DFT results

fluorine impurity at the (10-12)[1-210] symmetric tilt boundary in hexagonal close-packed ruthenium, replacing the least crowded ruthenium atom, one solute atom for every 0.69 nm²
functional: DFT (r2SCAN)
remark: this method missed its lab check
segregation energy relative to a substitutional site in bulk Ru (negative = favorable segregation): -0.80 eV